[PBEsol] (101) surface of α-cristobalite SiO2 with 4.9 Q³ silanols/nm², band of the C-H stretch of CH bonded to two C and Ru (4 modes per cell) at the reacting site before the step O-Ru(EtCp)* + N2H4 → O-Ru(NHNH2)* + EtCpH (earlier: Ru(EtCp)(dmpd) binds at O-H and loses dmpd as Hdmpd; dmpd = 2,4-dimethylpentadienyl), 1.6 nm² cell (remark: not checked against measurements; another conformer than in r2SCAN+rVV10; rough, from few k-points): IR intensity per cell summed over both in-plane directions = 4.9 km/mol